Computed values

Compound; System; Theory; Remark; Result
Si3Ge (P-4m2) with P on 1.04% of the Si sites (3.8×10²⁰ cm⁻³); ordered alloy, periodic array of neutral dopants, site beside 4 Si, at the undoped r2SCAN lattice, site symmetry -42m, no spin-orbit coupling; TASK on r2SCAN geometries; "the same calculation in HSE06 missed its lab check; another form is close in energy, and other methods may prefer it; the sampled k-points may miss some valleys"; "electron optical effective mass (undoped host, same electron concentration, jellium background) 0.431 m0; bare free-carrier plasmon energy of the impurity-free host with the same number of added electrons in jellium 1.10 eV"
α-Ga2O3 (R-3c) containing 1.3×10²¹ cm⁻³ substitutional Si on Ga sites (3.12% site fraction); non-SOC calculation, ordered array of neutral impurities, host at its undoped r2SCAN lattice constants; TASK on r2SCAN geometries; the same calculation in HSE06 missed its lab check; "rigid-band conductivity effective mass of the pure host at the same free-electron density 0.447 m0; unscreened ħω_p (undoped host, rigid bands, same electron concentration) 2.00 eV"